We ran transition-state theory on optB88-vdW//r2SCAN+rVV10 on HfI4 adsorbed on a full inhibitor layer of butylphosphonic acid (bound by BuPO3H2 → PC4H10O3* + ½ H2; 5.4 per nm²), less one molecule per cell, on bare W(110) (1.48 nm² cell) (remark: not checked against measurements; the reference layer relaxed to a lower form; with estimated vibrations) and found that its Arrhenius activation energy Ea,des for desorption of the intact molecule, T = 250 °C is 0.66 eV, its log10 of the rate coefficient for molecular desorption in s⁻¹ at 150 °C is 9.9, its log10 of the rate coefficient for molecular desorption in s⁻¹ at 250 °C is 11.5 and its log10 of the rate coefficient for molecular desorption in s⁻¹ at 350 °C is 12.5.
When TiO2 in the rutile structure with Al on 2 of the Ti sites and 1 O site left vacant in 16 formula units (lowest arrangement found, (110) film strained 50% of the way to the lattice of RuO2, space group Cm, the ideal rutile cell's axes a ≤ b, single domain at 0 K and fixed strain) is calculated with r2SCAN+rVV10 with PBEsol's Born charges and ε∞ (remark: this method missed its lab check; the rutile cell can't hold a distortion that may lower it; for one orientation of the dopants; the cell is polar, so this may be a frozen ferroelectric's response; undoped rutile TiO2 comes out much too soft), the average total (electronic + ionic) dielectric constant is 93.9, the out-of-plane static dielectric constant is 94.8, the zero-frequency relative permittivity along a is 79.9, the static κ along the b axis is 79.9 and the static dielectric constant along c is 122.
We ran rev-vdW-DF2 on the band of the Hf-O stretch of O bonded to C and Hf (mixed with the torsion of NH2 bonded to Si; one mode per cell) at the reacting site after the step N-H* + Hf(MeCp)2Me(OMe) → N-Hf(MeCp)2(OMe)* + CH4 on β-Si3N4(0001) covered with NH2 (6.0 nm⁻²) and NH (6.0 nm⁻²) (1.5 nm² cell) (remark: not checked against measurements; the product may have lower forms; less sure, as it couples to atoms that were held) and found that its IR intensity per cell with the field normal to the surface is 0.6 km/mol.
When an O atom (bonded to 1 In, 1 Ga and 1 Zn; 2.94 Å from the defect) at an O vacancy holding one H (charge -1; as H on metal; the missing O was bonded to 3 Ga; nearest metals Ga at 1.4 Å, In at 2.1 Å, Zn at 2.4 Å, Ga at 3.3 Å and Ga at 3.4 Å) in amorphous phase of In-Ga-Zn-O with 1:3:2 cation stoichiometry is calculated with LAK on r2SCAN geometries (remark: such values missed their lab check; a learned potential made the glass; metals trap two of the electrons, and in HSE06 such forms are almost never as stable as charge +1), the NQCC C_Q for ¹⁷O is 4.70 MHz.
We ran RPBE on Ta on Co's site at the basal ⟨a⟩ edge dislocation in Co in P63/mmc (Burgers vector 1/3⟨11-20⟩, line along ⟨1-100⟩, glide plane (0001), one defect per 8.7 Å of line) and found that its distance between Ta and its closest neighboring atom at the core is 2.54 Å, its Löwdin atomic charge of Ta at the dislocation core is -0.14 e, its Hirshfeld μ(Ta), core site is 0.53 Bohr magnetons, its core-centre distance of the minimum-energy site is 3.1 Å and its excess Voronoi volume of the lowest-energy site, evaluated in the undecorated dislocation core is 6.3 %.
We ran HSE06 hybrid DFT on a Si DB with three C nearest neighbours near the interface of SiO2/4H-SiC, polar faces (0.8 Å into the 4H-SiC from interface 1, the Si face, (0001), of 4H-SiC against SiO2, total charge 0, reaction: Si-H → H in one of that atom's back bonds) (remark: one path at one site in one model; this method missed its lab check) and found that its forward reaction barrier is 3.36 eV, its reverse barrier is 0.23 eV and its energy of the final state relative to the initial state is 3.13 eV.
When AlH(N(CH3)2)2 adsorbed on Al-terminated Al3Ti(110) is calculated with detailed balance with unit sticking on r2SCAN+rVV10//rev-vdW-DF2 (remark: the same calculation in rev-vdW-DF2 missed its lab check on binding energies), the log10(kd/s⁻¹) for desorption at 200 °C is -12.1, the log10(kd/s⁻¹) for desorption at 300 °C is -6.6 and the log10(kd/s⁻¹) for desorption at 400 °C is -2.7.
When the reaction Ge2H6(g) + H* → GeH3* + GeH4(g) (exchange with a surface group; the molecule's Ge atom gives one of its own H atoms to the leaving group, and takes the surface's) at a surface Si atom on Si(001)-(2×1)-H surface, one C atom located just below the surface reaction site (2.36 nm² cell) is calculated with ωB97M-V//r2SCAN+rVV10 with a CCSD(T) cluster correction (remark: not checked against measurements), the binding energy before reaction (negative if bound) is -0.47 eV, the ΔE_rxn from the separated reactants to the separated products is -0.15 eV, the E_rxn with the gaseous product still adsorbed, relative to the separated reactants is -0.36 eV and the energy required to desorb the gaseous product is 0.21 eV.
When silicon-doped monoclinic ZrO2, S.G. P21/c, 3.12% cation-site doping, 3.12% of O sites vacant and uncompensated (stress-free, one quasi-random Zr31SiO62 cell) is calculated with r2SCAN+rVV10, the crystallographic density is 5.714 g/cc and the effective frequency of the polar lattice vibrations is 351 cm-1.
When (Zn, O)-codoped AlN in the layered hexagonal structure (buckling fixed at zero, 2.08% cation and 2.08% anion substitution, respectively) (stress-free, one quasi-random Al47ZnN47O cell) is calculated with DFT-LDA (remark: not checked against measurements), the unit-cell parameter a is 3.278 Å and the cell length c is 4.111 Å.
When a nearest-neighbor F_{O}–Li_{Zn} pair in InGaZnO4 (IGZO) in P2/m, monoclinic (Ga and Zn ordered in rows, charge 0, on the O site with 1 Zn at 1.98 Å and 3 In at 2.15 to 2.17 Å, atom: F with 1 Li at 2.10 Å and 3 In at 2.27 to 2.29 Å, part of the defect) is calculated with HSE06 ΔSCF on r2SCAN geometries (remark: such values missed their lab check, which had only other elements), the F 1s binding energy minus that of fluorine substituting for oxygen in charge state +1 is -0.57 eV.
We ran ωB97M-V//r2SCAN+rVV10 on bis(cyclopentadienyl)dihydridomolybdenum adsorbed on a full inhibitor layer of (dimethylamino)trimethylsilane (bound by SiMe3(NMe2) + H* → SiC3H9* + C2H7N; 2.8 per nm²) on a-SiO2 with a surface OH coverage of 4.1 per nm² (1.45 nm² cell) (remark: not checked against measurements; one patch of a glass that a learned potential made; the slab has a lower form) and found that its ΔE_ads for the molecularly adsorbed state (negative = stable) is -0.72 eV.
When YZn12 in I4/mmm, tetragonal (r2SCAN structure) is calculated with DFT (PBEsol), the mean Fermi velocity vF is 10.5 ×10⁵ m/s.
We ran B3LYP-D4/C-PCM on the aqueous oxidation of the Si-Si bond of SiH-Si across the dimer of a nine-atom cage cut from Si(100) and capped with H (a cluster model of silicon) by peracetic acid (3 further explicit waters, etchant at 1 mol/L, one-step oxidation) (remark: this method missed its lab check) and found that its G(top) − G(bottom) at 25 °C for the two points that set the ωB97M-V barrier is 108.0 kJ mol⁻¹.
When SiHI3* → SiHI2* + I* on the Si-terminated Mo3Si(110) surface is calculated with rev-vdW-DF2 (remark: this method missed its lab check; it probably has a faster way to split), the ETS − EIS, with the adsorbed reactant as initial state is 0.36 eV and the saddle-point energy with respect to the gaseous reactant is -1.94 eV.
When CoSi2 (cobalt disilicide) in Fm-3m, cubic (fluorite-type structure, in uniaxial strain normal to (111), lateral lattice held) is calculated with r2SCAN meta-GGA (remark: past the first instability in r2SCAN), the Cauchy stress at 27% tensile strain is 37.1 GPa, the Cauchy stress at 30% tensile strain is 38.6 GPa, the Cauchy stress at 33% tensile strain is 39.1 GPa and the Cauchy stress at 33.8% tensile strain is 39.4 GPa.
We ran r2SCAN+rVV10 on AlH3(NMe3) adsorbed on bare Ir(111) (coverage 0.98 per nm², intact) (remark: this method missed its lab check; at best metastable, as a reacted form is lower in r2SCAN+rVV10) and found that its E_slab+ads − E_slab − E_ads,free is -0.47 eV.
We ran RPBE + a Boltzmann size-effect model on fcc lithium metal (averaged over orientations, single crystal with fully diffuse surfaces) and found that its 295 K resistivity of a 5 nm-thick film is 18.5 micro-ohm cm, its 295 K resistivity of a 10 nm-thick film is 13.9 micro-ohm cm, its 295 K resistivity of a 20 nm-thick film is 11.4 micro-ohm cm and its 295 K resistivity of a 50 nm-thick film is 9.95 micro-ohm cm.
We ran r2SCAN meta-GGA on the polar Pca2₁ phase of Hf0.5Zr0.5O2 with 6.25 cat.% Ga and compensating vacancies on 1.56% of O sites ((001) film at 0% biaxial strain, one quasi-random Hf15Zr15Ga2O63 cell, lowest unconstrained path found for polarization reversal in 32 formula units) (remark: not checked against measurements) and found that its switching barrier Eb is 26.5 meV per formula unit.
We ran r2SCAN meta-GGA on an O atom (bonded to 3 In and 1 Zn; 2.87 Å from the defect) at an O vacancy holding one H (charge -1; as H on metal; the missing O was bonded to 3 In and 1 Zn; nearest metals Zn at 1.9 Å, In at 2.2 Å, In at 2.6 Å, In at 3.1 Å and Zn at 3.7 Å) in amorphous In-Ga-Zn oxide (In:Ga:Zn = 1:1:2) (remark: such values missed their lab check; a learned potential made the glass; metals trap two of the electrons, and in HSE06 such forms are almost never as stable as charge +1; includes a lasting rearrangement of the glass) and found that its NQCC C_Q for ¹⁷O is 1.23 MHz and its EFG tensor asymmetry is 0.54.
When polar orthorhombic (Pca21) Hf0.5Zr0.5O2 with Sc on 6.25% of the cation sites, compensating vacancies on 1.56% of the O sites and uncompensated vacancies on 1.56% of the O sites (stress-free, one quasi-random Hf15Zr15Sc2O62 cell, single domain, axis 1 the long one and 3 along the polarization as counted from fluorite) is calculated with r2SCAN meta-GGA (remark: not checked against measurements), the piezoelectric tensor element e33 is -1.35 C m⁻², the piezoelectric tensor element e31 is -1.61 C m⁻², the piezoelectric tensor element e32 is -1.51 C m⁻², the piezoelectric tensor element e15 is -0.26 C m⁻² and the piezoelectric tensor element e24 is 0.60 C m⁻².
We ran CCSD(T)//ωB97X-D3(BJ) on SiH2⁻ formation by electron attachment to gas-phase SiH2I with loss of a neutral iodine atom (remark: not checked against measurements) and found that its thermochemical reaction threshold ΔE(0 K) is 1.12 eV.
We ran scalar-relativistic Hartree-Fock on an isolated pair of neutral Si and Hg atoms (lowest electronic state found, relative to the separate atoms) (remark: not checked against measurements) and found that its pair interaction energy at an interatomic distance of 0.6 Å is 909.7 eV, its pair interaction energy at an interatomic distance of 0.7 Å is 546.5 eV, its pair interaction energy at an interatomic distance of 0.8 Å is 343.2 eV, its pair interaction energy at an interatomic distance of 0.9 Å is 216.0 eV, its pair interaction energy at an interatomic distance of 1 Å is 136.0 eV and its pair interaction energy at an interatomic distance of 1.1 Å is 86.60 eV.
We ran binary-encounter-Bethe (BEB) theory on Hartree-Fock orbitals with an ωB97M-V threshold on gaseous MoCl2Br2 (name: dibromodichloromolybdenum) (remark: not checked against measurements; Hartree-Fock's electronic state may differ from DFT's) and found that its total electron impact ionisation cross-section at 10 eV is 0.179 Å², its total electron impact ionisation cross-section at 12 eV is 0.539 Å², its total electron impact ionisation cross-section at 15 eV is 2.42 Å², its total electron impact ionisation cross-section at 20 eV is 6.90 Å², its total electron impact ionisation cross-section at 30 eV is 12.5 Å² and its total electron impact ionisation cross-section at 50 eV is 16.7 Å².